## wurtzite AlN (P63mc), C on N's site next to Ti on Al's site, charge +1, spin 1/2, about C3v symmetry, nucleus: N with 1 Ti at 1.92 Å and 3 Al at 1.92 to 1.93 Å, 3.15 Å from the atom with the most spin, mean of 3 alike
r2SCAN on HSE06 geometries results
remark: in a test radical the isotropic part was over 25% off the all-electron value
isotropic hyperfine parameter A_iso of ¹⁴N: -0.95 MHz
¹⁴N anisotropic hyperfine constant b (A∥ = a + 2b): 0.08 MHz

## wurtzite GaN (P63mc), Ca on Ga's site next to Sn on Ga's site, charge +1, spin 1/2, about C1 symmetry, nucleus: N with 3 Ga at 1.95 to 1.99 Å and 1 Ca at 2.24 Å, with the most spin
PBEsol on HSE06 geometries results
isotropic hyperfine parameter A_iso of ¹⁴N: 13.8 MHz
¹⁴N anisotropic hyperfine constant b (A∥ = a + 2b): 19.3 MHz
¹⁴N quadrupole coupling constant e²qQ/h: 0.59 MHz
Voronoi atomic spin population ρ: 0.415 electrons

## beta-Si3N4, Pd(Si), charge +1, spin 1/2, about Cs symmetry, nucleus: N with 2 Si at 1.75 Å and 1 Pd at 1.83 Å, 1.83 Å from the atom with the most spin
hybrid DFT (HSE06) results
isotropic hyperfine parameter A_iso of ¹⁴N: 9.89 MHz
¹⁴N anisotropic hyperfine constant b (A∥ = a + 2b): 11.8 MHz
¹⁴N quadrupole coupling constant e²qQ/h: -1.70 MHz
EFG asymmetry parameter η: 0.87
Voronoi atomic spin population ρ: 0.032 electrons
spin-up minus spin-down s occupation in the atom's PAW sphere: 0.003 electrons

## cubic BN, Mg(B)-H(i) associate, charge +1, spin 1/2, about Cs symmetry, nucleus: N with 4 B at 1.55 to 1.57 Å, 2.36 Å from the atom with the most spin, mean of 2 alike
r2SCAN on HSE06 geometries results
remark: probably depends on the cell's size; in a test radical the isotropic part was over 25% off the all-electron value
isotropic hyperfine parameter A_iso of ¹⁴N: 4.11 MHz
¹⁴N anisotropic hyperfine constant b (A∥ = a + 2b): 3.14 MHz